First-principles data

[r²SCAN] Al2GaAs3 [Cmc21]: unit-cell parameter a = 12.01 Å, b = 6.930 Å, lattice parameter c = 6.590 Å